At the r²SCAN level, CaSnTeO6 in No. 149 shows a maximum squared thickness-shear coupling factor of 0.5 %, a maximum effective transverse piezoelectric coefficient e_31,f of 0.27 C m⁻² and a max. energy harvesting FoM of 0.85 GPa.
At the r²SCAN level, K3O(NO2) in I4cm shows a maximum squared thickness-shear coupling factor of 0.9 %, a maximum effective transverse piezoelectric coefficient e_31,f of 0.17 C m⁻² and a max. energy harvesting FoM of 0.34 GPa.
At the r²SCAN level, indium monosulfide in No. 160 shows a maximum squared thickness-shear coupling factor of 36.2 %, a maximum effective transverse piezoelectric coefficient e_31,f of 1.29 C m⁻² and a max. energy harvesting FoM of 2.6 GPa.
At the r2SCAN+rVV10 and r2SCAN level, SrLa2Te4 in No. 122 shows a maximum squared thickness-shear coupling factor of 1.5 %, a maximum effective transverse piezoelectric coefficient e_31,f of 0.31 C m⁻² and a max. energy harvesting FoM of 0.56 GPa.
According to r²SCAN, KLaSi(CN2)4 in No. 18 has a maximum squared thickness-shear coupling factor of 0.3 %, a maximum effective transverse piezoelectric coefficient e_31,f of 0.13 C m⁻² and a max. energy harvesting FoM of 0.32 GPa.
According to PBEsol+U, LaRhSbO6 in No. 149 has a maximum squared thickness-shear coupling factor of 1.6 %, a maximum effective transverse piezoelectric coefficient e_31,f of 0.55 C m⁻² and a max. energy harvesting FoM of 1.9 GPa.
At the r²SCAN level, Zn2Si2As3P in No. 5 shows a maximum squared thickness-shear coupling factor of 0.2 %, a maximum effective transverse piezoelectric coefficient e_31,f of 0.14 C m⁻² and a max. energy harvesting FoM of 0.2 GPa.
According to r²SCAN, kesterite Cu2BeSnSe4 has a maximum squared thickness-shear coupling factor of 0.2 %, a maximum effective transverse piezoelectric coefficient e_31,f of 0.10 C m⁻² and a max. energy harvesting FoM of 0.1 GPa.
According to r²SCAN, Hf3O3N2 in Cmc21 has a maximum squared thickness-shear coupling factor of 0.6 %, a maximum effective transverse piezoelectric coefficient e_31,f of 0.18 C m⁻² and a max. energy harvesting FoM of 0.19 GPa.
At the r2SCAN and HSE06 level, La15GdO24 in No. 5 shows a maximum squared thickness-shear coupling factor of 0.0 %, a maximum effective transverse piezoelectric coefficient e_31,f of 0.03 C m⁻² and a max. energy harvesting FoM of 0 GPa.
According to r2SCAN+rVV10 and r2SCAN, BaSrMgP2 in Cmc21 has a maximum squared thickness-shear coupling factor of 7.9 %, a maximum effective transverse piezoelectric coefficient e_31,f of 0.75 C m⁻² and a max. energy harvesting FoM of 4.2 GPa.
At the r2SCAN+rVV10 and r2SCAN level, Mg5TeSe4 in No. 156 shows a maximum squared thickness-shear coupling factor of 6.5 %, a maximum effective transverse piezoelectric coefficient e_31,f of 0.40 C m⁻² and a max. energy harvesting FoM of 2.4 GPa.
According to r²SCAN, LaYO2Te in I4mm has a maximum squared thickness-shear coupling factor of 20.3 %, a maximum effective transverse piezoelectric coefficient e_31,f of 1.41 C m⁻² and a max. energy harvesting FoM of 8.7 GPa.
According to r²SCAN, Zn8Se7S in No. 216 has a maximum squared thickness-shear coupling factor of 0.0 %, a maximum effective transverse piezoelectric coefficient e_31,f of 0.01 C m⁻² and a max. energy harvesting FoM of 0 GPa.
According to r²SCAN, Y2AgBiO6 in No. 146 has a maximum squared thickness-shear coupling factor of 3.0 %, a maximum effective transverse piezoelectric coefficient e_31,f of 0.61 C m⁻² and a max. energy harvesting FoM of 2.9 GPa.
At the r2SCAN+U and HSE06 level, BaMo2O3(PO4)(P2O7) in No. 9 shows a maximum squared thickness-shear coupling factor of 0.5 %, a maximum effective transverse piezoelectric coefficient e_31,f of 0.15 C m⁻² and a max. energy harvesting FoM of 0.2 GPa.
At the r2SCAN+rVV10 and r2SCAN level, RhSeF in No. 156 shows a maximum squared thickness-shear coupling factor of 1.2 %, a maximum effective transverse piezoelectric coefficient e_31,f of 0.47 C m⁻² and a max. energy harvesting FoM of 2.6 GPa.
At the r²SCAN level, Sr2ZnGe2OS6 in No. 113 shows a maximum squared thickness-shear coupling factor of 1.7 %, a maximum effective transverse piezoelectric coefficient e_31,f of 0.20 C m⁻² and a max. energy harvesting FoM of 0.5 GPa.
At the r2SCAN+rVV10 and r2SCAN level, Cd2ZnTe3 in Cc shows a maximum squared thickness-shear coupling factor of 0.2 %, a maximum effective transverse piezoelectric coefficient e_31,f of 0.07 C m⁻² and a max. energy harvesting FoM of 0 GPa.
According to r²SCAN, calcium pyroborate in No. 19 has a maximum squared thickness-shear coupling factor of 0.5 %, a maximum effective transverse piezoelectric coefficient e_31,f of 0.16 C m⁻² and a max. energy harvesting FoM of 0.4 GPa.
According to r²SCAN, Cu2InAlSe2S2 in No. 1 has a maximum squared thickness-shear coupling factor of 1.0 %, a maximum effective transverse piezoelectric coefficient e_31,f of 0.18 C m⁻² and a max. energy harvesting FoM of 0.4 GPa.
According to r2SCAN and HSE06, Nd3MnAlS7 in No. 173 has a maximum squared thickness-shear coupling factor of 15.6 %, a maximum effective transverse piezoelectric coefficient e_31,f of 1.16 C m⁻² and a max. energy harvesting FoM of 6.8 GPa.
According to r²SCAN, Zn2(SeO4)(TeO3) in P21 has a maximum squared thickness-shear coupling factor of 6.4 % and a maximum effective transverse piezoelectric coefficient e_31,f of 0.47 C m⁻².
According to r²SCAN, La5Y3O12 in I212121 has a maximum squared thickness-shear coupling factor of 0.0 %, a maximum effective transverse piezoelectric coefficient e_31,f of 0.06 C m⁻² and a max. energy harvesting FoM of 0.03 GPa.
At the r2SCAN+rVV10 and r2SCAN level, half-Heusler NdPdBi shows a maximum squared thickness-shear coupling factor of 1.0 %, a maximum effective transverse piezoelectric coefficient e_31,f of 0.34 C m⁻² and a max. energy harvesting FoM of 0.58 GPa.
According to r2SCAN+U and HSE06, CrSnAsO6 in No. 102 has a maximum squared thickness-shear coupling factor of 0.0 %, a maximum effective transverse piezoelectric coefficient e_31,f of 0.06 C m⁻² and a max. energy harvesting FoM of 0.04 GPa.
According to r2SCAN+U and HSE06, ZnCr2VO6 in P1 has a maximum squared thickness-shear coupling factor of 9.0 %, a maximum effective transverse piezoelectric coefficient e_31,f of 1.23 C m⁻² and a max. energy harvesting FoM of 10.4 GPa.
According to r²SCAN, YSc3(BO3)4 in No. 155 has a maximum squared thickness-shear coupling factor of 6.8 %, a maximum effective transverse piezoelectric coefficient e_31,f of 1.07 C m⁻² and a max. energy harvesting FoM of 10.5 GPa.
At the r²SCAN level, BaGeSi3O9 in No. 188 shows a maximum squared thickness-shear coupling factor of 0.1 %, a maximum effective transverse piezoelectric coefficient e_31,f of 0.08 C m⁻² and a max. energy harvesting FoM of 0.1 GPa.
At the r²SCAN level, Sr5Zr3F22 in P21212 shows a maximum squared thickness-shear coupling factor of 0.1 %, a maximum effective transverse piezoelectric coefficient e_31,f of 0.10 C m⁻² and a max. energy harvesting FoM of 0.11 GPa.
At the r²SCAN level, Ta2Co2AlSb in No. 122 shows a maximum squared thickness-shear coupling factor of 1.8 %, a maximum effective transverse piezoelectric coefficient e_31,f of 0.80 C m⁻² and a max. energy harvesting FoM of 2.4 GPa.
At the r²SCAN level, NaPt2Se3 in No. 186 shows a maximum squared thickness-shear coupling factor of 0.3 %, a maximum effective transverse piezoelectric coefficient e_31,f of 0.08 C m⁻² and a max. energy harvesting FoM of 0.05 GPa.